| Compound | Method | Remark | Activation enthalpy at 298 K (one step) [kJ/mol] |
|---|---|---|---|
| gas-phase reaction Al(CH3)ClF → AlCl + CH3F | r2SCAN-D4//PBE0-D3(BJ) | the same calculation in ωB97M-V missed its lab check on main-group barriers; the program warned about an electronic state | 424.0 |